Calculated properties

crystal, space group, case, method, remark, result
monoclinic HfO₂, -, "complex of an interstitial H atom and C at the O position, O site type: 3 × Hf at mean 2.08 Å, spin polarization 1 μB at q = +2 and 0 μB at q = +1", r²SCAN, "it has rearranged away from the named sites; one charge is never the lowest (negative U); the host also self-traps holes; such barriers missed their lab check, and real ones can be far lower", "ΔEb for hole capture, q = +1 (classical, from potential energy curves along the configuration coordinate) 0.11 eV; Marcus barrier for hole capture in charge state +1 0.10 eV"
beta-Ga2O3, C2/m, "C on O's site, on the O site with 3 Ga neighbours at a mean 1.91 Å, net spin 0 μB at charge +2 and 1 μB at charge +1, in a metastable form at charge +1", r²SCAN, "one charge is never the lowest (negative U); the host also self-traps holes; such barriers missed their lab check, and real ones can be far lower", "ΔEb for hole capture, q = +1 (classical, from potential energy curves along the configuration coordinate) 0.06 eV; Marcus barrier for hole capture in charge state +1 0.07 eV"
InGaZnO₄, P2/m, "Ag at the Ga position, no cation disorder, net spin moment per supercell 1 μB in charge state +1 and 0 μB in charge state 0", HSE, "such barriers missed their lab check, and real ones can be far lower", "ΔEb for hole capture, q = 0 (classical, from potential energy curves along the configuration coordinate) 0.08 eV"
bixbyite In₂O₃, -, "S at the O position, spin state with total moment 0 μB for defect charge +4 and 1 μB for defect charge +3, metastable form of the defect at charge +4", DD-r2SCAN, "the same atoms are lower as another defect; one charge is never the lowest (negative U); one vibration describes it poorly; from an extrapolated curve; such barriers missed their lab check, and real ones can be far lower", "classical activation energy for electron capture at charge +4, from the CC diagram 0.07 eV; activation barrier for capture of an electron at charge +4, Marcus model 0.00 eV"
diamond cubic Si, Fd-3m, "interstitial Mn, net spin 5 μB at charge +2 and 4 μB at charge +1", r²SCAN, "the carrier changes its orbital on the way; from an extrapolated curve; such barriers missed their lab check, and real ones can be far lower", "classical activation energy for electron capture at charge +2, from the CC diagram 1.61 eV"
α-Al2O3, R-3c, "interstitial Ir, net spin 0 μB at charge +3 and 1 μB at charge +2, in a metastable form at charge +2", DD-r2SCAN, "the same atoms are lower as another defect; from an extrapolated curve; such barriers missed their lab check, and real ones can be far lower", "classical activation energy for electron capture at charge +3, from the CC diagram 1.05 eV"
4H-SiC, -, "Hg at the Si position, h configuration on the Si sublattice, M(q = -1) = 1 μ_B, M(q = -2) = 0 μ_B", HSE, "from an extrapolated curve; such barriers missed their lab check, and real ones can be far lower", "ΔEb for hole capture, q = -2 (classical, from potential energy curves along the configuration coordinate) 1.72 eV"
beta-Si₃N₄, -, "interstitial Fe atom, total magnetization (μB): 3 for q = +1, 2 for q = 0", HISS, "such barriers missed their lab check, and real ones can be far lower", "classical activation energy for electron capture at charge +1, from the CC diagram 0.16 eV; activation barrier for capture of an electron at charge +1, Marcus model 0.13 eV"
quartz (SiO₂), P3₂21, "interstitial N atom, total magnetization (μB): 1 for q = 0, 0 for q = -1", HSE, "such barriers missed their lab check, and real ones can be far lower", "classical activation energy for electron capture at charge 0, from the CC diagram 0.23 eV; activation barrier for capture of an electron at charge 0, Marcus model 0.05 eV; ΔEb for hole capture, q = -1 (classical, from potential energy curves along the configuration coordinate) 1.99 eV; Marcus barrier for hole capture in charge state -1 0.73 eV"
alpha-GaN, -, "Mo at the Ga position, total magnetization (μB): 0 for q = +3, 1 for q = +2", DD-r2SCAN, "from an extrapolated curve; such barriers missed their lab check, and real ones can be far lower", "classical activation energy for electron capture at charge +3, from the CC diagram 1.67 eV"
hexagonal La2O3, P-3m1, "Zn on La's site, net spin 1 μB at charge 0 and 0 μB at charge -1", HSE, "the same atoms are lower as another defect; the host also self-traps holes; from an extrapolated curve; such barriers missed their lab check, and real ones can be far lower", "ΔEb for hole capture, q = -1 (classical, from potential energy curves along the configuration coordinate) 0.01 eV; Marcus barrier for hole capture in charge state -1 0.02 eV"
zinc-blende SiGe, F-43m, "Mn on Si's site, an ordered alloy, net spin 2 μB at charge +1 and 3 μB at charge 0", r²SCAN, "may be a broken-symmetry spin state; one charge would lose its carrier to a band; such barriers missed their lab check, and real ones can be far lower", "ΔEb for hole capture, q = 0 (classical, from potential energy curves along the configuration coordinate) 0.05 eV; Marcus barrier for hole capture in charge state 0 0.05 eV"
monoclinic ZrO₂, -, "Te at the O position, at the O site with 3 Zr neighbors (average distance 2.09 Å), spin moment 0 μB in the +2 charge state and 1 μB in the +1 charge state, with the +1 charge state in a metastable structure", r²SCAN, "it has rearranged away from the named sites; one charge is never the lowest (negative U); from an extrapolated curve; such barriers missed their lab check, and real ones can be far lower", "classical activation energy for electron capture at charge +2, from the CC diagram 0.01 eV"
zinc-blende GaP, F-43m, "Au on Ga's site, net spin 3 μB at charge +1 and 2 μB at charge 0", DD-r2SCAN, "the spin is unsure; such barriers missed their lab check, and real ones can be far lower", "ΔEb for hole capture, q = 0 (classical, from potential energy curves along the configuration coordinate) 0.00 eV; Marcus barrier for hole capture in charge state 0 0.00 eV"